Calculated properties

When KLiS4 (potassium lithium sulfide) (#15) is calculated with DFT-r2SCAN, the G is 5 GPa and the Young's modulus (Y) is 13 GPa.